Computed values

Q: What does r2SCAN+SOC give for a substitutional W impurity at the Ge site in Hf<sub>5</sub>Ge<sub>3</sub> (P6<sub>3</sub>/mcm) (sublattice concentration 1/12) (remark: doubtful: it includes the strain energy of another functional's geometry)?
A: The substitutional energy is 2.85 eV.

Q: What does MACE-MPA-0 (machine-learned potential) give for a substitutional Ge impurity at the P site (site 3 of 3) in In<sub>4</sub>P<sub>2</sub>AsSb (Pmm2) (sublattice concentration 1/8)?
A: The substitutional energy is 0.67 eV.

Task: estimate the TM result for a substitutional P impurity at the Se site (site 5 of 5) in Hf<sub>4</sub>ZrS<sub>5</sub>Se<sub>5</sub> (Cm) (sublattice concentration 1/10) (remark: doubtful: it includes the strain energy of another functional's geometry).
Answer: substitutional energy 2.18 eV

Q: What does HSE06 give for a substitutional P impurity at the Sn site in Nb<sub>2</sub>FePtSn<sub>2</sub> (Fdd2) (sublattice concentration 1/8)?
A: The substitutional energy is 0.30 eV.

Q: What does HSE06+D3(BJ) give for a substitutional Al impurity at the Sn site (next to 6 S) in Sn<sub>5</sub>S<sub>6</sub>Se<sub>4</sub> (Cm) (sublattice concentration 1/10)?
A: The substitutional energy is -0.37 eV.

Task: estimate the SevenNet-l3i5 (machine-learned potential) result for a substitutional O impurity at the As site in InGa<sub>4</sub>P<sub>3</sub>As<sub>2</sub> (I-4m2) (sublattice concentration 1/6).
Answer: substitutional energy -1.31 eV

Task: estimate the r²SCAN result for Sb substituting for Bi (site 1 of 2) in Ba2Bi2O7 (Imma) (1 in 8) (remark: doubtful).
Answer: substitutional energy -2.27 eV

Task: estimate the PBEsol result for a substitutional Ta impurity at the Nb site in NbIr (P4/mmm) (sublattice concentration 1/16).
Answer: substitutional energy -0.14 eV

Task: estimate the HSE06 result for a substitutional Mn impurity at the Ge site in hexagonal GeSb<sub>4</sub>Te<sub>7</sub> (P-3m1) (sublattice concentration 1/4) (remark: doubtful: it includes the strain energy of another functional's geometry).
Answer: substitutional energy -1.26 eV

Task: estimate the PET-OMAD-S (machine-learned potential) result for a substitutional Si impurity at the C site in Hf<sub>2</sub>Ti<sub>2</sub>CN<sub>3</sub> (P4/mmm) (sublattice concentration 1/4).
Answer: substitutional energy 3.15 eV

Q: What does r2SCAN+SOC give for W substituting for Ti in Zr3Ti3Ge2P (P-62m) (1 in 9) (remark: doubtful: it includes the strain energy of another functional's geometry)?
A: The substitutional energy is 1.40 eV.

Q: What does r²SCAN give for a substitutional Co impurity at the Si site (site 3 of 3) in Si<sub>4</sub>GeSn<sub>3</sub> (Pmm2) (sublattice concentration 1/16)?
A: The substitutional energy is 1.02 eV.

Q: What does MACE-MPA-0 (machine-learned potential) give for a substitutional Ru impurity at the Rh site in CeRhIn<sub>5</sub> (P4/mmm) (sublattice concentration 1/4)?
A: The substitutional energy is 1.01 eV.

Task: estimate the PBEsol result for a substitutional Mg impurity at the Ti site in C54-TiSi<sub>2</sub> (sublattice concentration 1/12).
Answer: substitutional energy 3.07 eV

Task: estimate the LAK result for a substitutional Fe impurity at the Nb site in Li<sub>3</sub>NbO<sub>4</sub> (I-43m) (sublattice concentration 1/4) (remark: doubtful: it includes the strain energy of another functional's geometry).
Answer: substitutional energy 6.02 eV

Q: What does HSE06 give for a substitutional Cu impurity at the Ga site (site 1 of 2) in hexagonal Ga<sub>2</sub>S<sub>3</sub> (sublattice concentration 1/12)?
A: The substitutional energy is 2.17 eV.